First-principles data

Formula  Case  Theory  Remark  C_Q(¹⁷O) [MHz]
amorphous InGaZnO4  O atom (bonded to 3 In and 1 Ga; 3.08 Å from the defect) at an O vacancy (charge 0; the missing O was bonded to 1 In, 1 Ga and 1 Zn; nearest metals Ga at 1.8 Å, In at 2.1 Å, Zn at 2.4 Å, Ga at 2.8 Å and Ga at 3.2 Å)  LAK on r2SCAN geometries  such values missed their lab check; a learned potential made the glass; it may ionize in a larger cell  -1.13